We ran harmonic transition-state theory on optB88-vdW//rev-vdW-DF2 on the reaction MoO2(acac)* → MoO(acac)* + O* on Mo(111) (acac: acetylacetonate) (remark: the same calculation in rev-vdW-DF2 missed its lab check on barriers) and found that its log10 of the forward rate constant in s⁻¹ (200 °C) is 5.0, its log10 of the forward rate constant in s⁻¹ (300 °C) is 6.4, its log10 of the forward rate constant in s⁻¹ (400 °C) is 7.3 and its log10 of the backward rate constant in s⁻¹ (300 °C, per site at unit coverages) is 5.5. We ran harmonic transition-state theory on RPBE//rev-vdW-DF2 on C2H4* → CH2CH* + H* on Rh(111) and found that its log10 of the forward rate constant in s⁻¹ (200 °C) is 7.2, its log10 of the forward rate constant in s⁻¹ (300 °C) is 8.0, its log10 of the forward rate constant in s⁻¹ (400 °C) is 8.7, its log10 of the backward rate constant in s⁻¹ (300 °C, per site at unit coverages) is 8.5 and its log10 of the reaction probability per collision from the gas (300 °C) is -3.9.